According to HLE16, LiBaSF in P4/nmm, no. 129 has a calculated E$_g$ of 4.60 eV.
At the LDA level, AgZnInSe$_3$ in Cm, no. 8 (in the unit cell of AgCdInSe$_3$) shows a calculated E$_g$ of 0.00 eV.
According to HSE06, Sn$_3$PbTe$_4$ in Pm$\bar{3}$m, no. 221 has a calculated E$_g$ of 0.26 eV.
At the OFR2 level, NbOCl$_2$Br in C2/m, no. 12 (under an applied pressure of 2 GPa) shows a calculated E$_g$ of 2.19 eV.
At the HISS level, TiRuGa in P$\bar{6}$2m, no. 189 shows a calculated E$_g$ of 0.00 eV.
At the HSE06 level, Pd$_2$CuSn in I4/mmm, no. 139 (biaxial ε$_∥$ = -1.5%, (010) plane) shows a calculated E$_g$ of 0.00 eV.
According to HLE17, Ac$_2$SeSBr$_2$ in P$\bar{4}$m2, no. 115 (biaxial ε$_∥$ = +0.5%, (001) plane) has a calculated E$_g$ of 3.85 eV.
At the LDA level, Na$_3$HF$_2$ in Immm, no. 71 (uniaxial strain ε = +1.6% along [001]) shows a calculated E$_g$ of 4.22 eV.